Simulation summary

| compound | system | theory | remark | transition level above valence band of amorphous Si3N4 (+1/0) [eV] | transition level above valence band of amorphous Si3N4 (0/-1) [eV] |
|---|---|---|---|---|---|
| an N vacancy near the interface of SiO2 on Si3N4 (model 2) | 4.9 Å into the amorphous Si3N4 from interface 2, at a site bonded to 3 Si | r2SCAN meta-GGA | one site in one model; a metastable level in HSE06; not converged with the cell's size; the same calculation in HSE06 missed its lab check | 1.90 | 1.53 |